Simulation summary

| Formula | Symmetry | System | Theory | Remark | Result |
|---|---|---|---|---|---|
| Cd₃Zn₂Te₄Se | Cm, No. 8 | pressure: 3 GPa | HSE06 | - | calculated lowest direct bandgap 1.707 eV; hole effective mass (harmonic mean over directions) 0.251 mₑ |
| Fe₄Ni₂GaPb | P4̄m2, No. 115 | - | MS-B86bl | - | net magnetic moment μ 1.3 μ_B/atom |
| Lu₂CN₂O₂ | P3̄m1, No. 164 | - | r2SCAN | - | elastic modulus C13 98.74 GPa; elastic modulus C33 272.7 GPa; elastic modulus C44 4.57 GPa; ν (Hill average) 0.424 |
| ZrSi₅C₆ | P4̄m2, No. 115 | - | GFN1-xTB (tight binding) | without LO-TO splitting | highest Γ-point phonon frequency 738 cm-1 |
| Gd2Co2B3C | P1 | at 1.5 GPa | PBEsol | - | N(E) within ~0.2 eV of EF 0.616 states/eV per atom; electron spin polarization in an energy window around EF -4.79 %; largest single-site spin moment (m_max) 6.935 Bohr magnetons |
| Ag₂MnCl₄ | I4̄, No. 82 | - | PBEsol | - | conduction-band effective mass 0.34 mₑ |
| CdZn₆Se₇ | R3m, No. 160 | (0001) biaxial strain, ε = +1.5% | HSE06 | - | calculated lowest direct bandgap 1.911 eV; hole effective mass (harmonic mean over directions) 0.446 mₑ; strain energy 3.865 meV/atom; mean in-plane stress σ∥ (positive = tensile) 1.693 GPa |
| Sc₅Ag₄Zn | P4/mmm, No. 123 | - | r2SCAN | - | enthalpy of formation -0.3 eV per atom |
| La2TaNbO8 | C2 | +1.6% biaxial strain in the (100) plane | HSE06 | - | cell parameter a 7.345 Å; b-axis lattice constant 11.66 Å; lattice constant c 5.245 Å; ρ 6.707 g/cm3; nearest-neighbor distance averaged over all atoms 1.968 Å; shortest O–X distance (X in the first shell) 1.838 Å |
| C₃H₅AuClN | P2₁/m, No. 11 | - | optB88-vdW | doubtful: it includes the strain energy of another functional's geometry | enthalpy of formation -0.1 eV per atom |
| FeS (iron monosulfide) | P6̄m2, No. 187 | constrained to the TiS lattice | r2SCAN | doubtful | arithmetic mean of the Voigt and Reuss shear moduli 43.24 GPa; Hill Young's modulus EH 112.7 GPa; elastic modulus C11 151.1 GPa; elastic modulus C12 52.21 GPa; elastic modulus C13 60.50 GPa; elastic modulus C33 227.9 GPa |
| SrAuNi₄ | P6̄m2, No. 187 | - | LDA | - | net magnetic moment μ 0.2 μ_B/atom |